DFT results

Task: estimate the PBEsol result for LuF3 (P63/m).
Answer: bulk modulus 82 GPa

Task: estimate the WC result for tetragonal barium bismuth iodide Ba2BiI (P4/mmm).
Answer: bulk modulus 31 GPa

Q: What does r²SCAN+D3(BJ) give for rhombohedral aluminum indium selenide AlInSe3 (R3m)?
A: The bulk modulus is 37 GPa.

Q: What does PET-OMat-S (machine-learned potential) give for trigonal sodium lithium actinium phosphide NaLi2AcP2 (P-3m1)?
A: The bulk modulus is 48 GPa.

Task: estimate the r2SCAN result for rhombohedral InAuSTe (R3m).
Answer: bulk modulus 39 GPa

Q: What does r2SCAN give for cubic manganese silicide Mn3Si (Fm-3m)?
A: The bulk modulus is 151 GPa.

Task: estimate the PBEsol result for tetragonal intermetallic Sc5Ag4Cd (P4/mmm).
Answer: bulk modulus 88 GPa

Q: What does r2SCAN give for monoclinic intermetallic Ca5In (C2/m)?
A: The bulk modulus is 20 GPa.

Task: estimate the PBEsol result for rhombohedral intermetallic Sc4Ni3In (R-3m) (fixed Sc4Pd3In cell).
Answer: bulk modulus 68 GPa

Q: What does PET-OMat-S (machine-learned potential) give for TlIn4I5 (R-3m)?
A: The bulk modulus is 13 GPa.

Q: What does PET-OMat-S (machine-learned potential) give for monoclinic magnesium titanium nitride MgTi2N (C2/m) (remark: doubtful)?
A: The bulk modulus is 99 GPa.

Task: estimate the PBEsol result for tetragonal intermetallic RuAgCo2Al4 (I4/mmm).
Answer: bulk modulus 179 GPa